Computed values

HSE predicts that a neutral Ag vacancy (3-fold site) in Ag5Hg4P8Cl5 (C2/m) (44-atom cell, from the pure elements) (remark: doubtful: it includes the strain energy of another functional's geometry) has a defect formation energy of 1.77 eV.